Calculated properties

At the PBEsol level, AlBGa2N8Zn6 (P1, no. 1) shows a formation energy from the elements of -0.27 eV/atom.
At the SevenNet-l3i5+D3(BJ) (machine-learned potential) level, tetragonal AgGaS2 shows a formation energy from the elements of -0.58 eV/atom. When AgGaS2 (I-42d) is measured, the formation enthalpy is -302.8 kJ/mol (298 K, EMF).
At the AM05 level, β-NOTa (P2_1/c, no. 14) (remark: doubtful: it includes the strain energy of another functional's geometry) shows a formation energy from the elements of -2.11 eV/atom.
At the LDA level, AgCo4Cu3 (P-6m2, no. 187) shows a formation energy from the elements of 0.27 eV/atom.
At the LAK level, LaYTaNbO8 (C2) (remark: doubtful: it includes the strain energy of another functional's geometry) shows a formation energy from the elements of -3.59 eV/atom.
According to PBE, ordered WGe0.5Si1.5 (Amm2, no. 38) (remark: doubtful: it includes the strain energy of another functional's geometry) has a formation energy from the elements of -0.21 eV/atom.
According to PBEsol+D3(BJ), wurtzite CdSe (P6_3mc, no. 186) (remark: doubtful: it includes the strain energy of another functional's geometry) has a formation energy from the elements of -0.47 eV/atom. In the lab, it shows a formation enthalpy of -0.7504 eV/atom (hexagonal, 298 K).
At the RPBE level, TiSi (Cmmm) (remark: doubtful: it includes the strain energy of another functional's geometry) shows a formation energy from the elements of -0.49 eV/atom. Experiment gives TiSi (Pnma) a formation enthalpy of -39.2 kcal/mol (298 K).
According to PET-MAD-S 1.6 (machine-learned potential), Al2InSb3 (P3m1, no. 156) has a formation energy from the elements of -0.24 eV/atom.
At the r2SCAN level, β-BeO shows a formation energy from the elements of -3.00 eV/atom. When BeO (wurtzite, P63mc) is measured, the formation enthalpy is -609.6 kJ/mol (298 K).
At the LDA level, Na3InCo2O6 (C2/m) shows a formation energy from the elements of -1.62 eV/atom.
According to MACE-MPA-0 (machine-learned potential), ordered LiMg0.75Hg0.25 (Im-3m, no. 229) has a formation energy from the elements of -0.15 eV/atom.